Computed values

Sr2PdSb (P2_1/m); r2SCAN+rVV10; Pd 4d electron count per atom (filled states) 9.7; Pd 4d-band center vs. E_F (occupied states) -2.58 eV; Sb 5s electron count per atom (filled states) 1.7; Sb 5s-band center vs. E_F (occupied states) -9.36 eV; Sb 5p electron count per atom (filled states) 4.6; Sb 5p-band center vs. E_F (occupied states) -2.40 eV
Hf4Ga2CN (P-3m1); DFT-r2SCAN; average volume of hafnium atoms by Bader partitioning 13.7 Å³; average volume of gallium atoms by Bader partitioning 22.9 Å³; average volume of carbon atoms by Bader partitioning 13.6 Å³; average volume of nitrogen atoms by Bader partitioning 12.1 Å³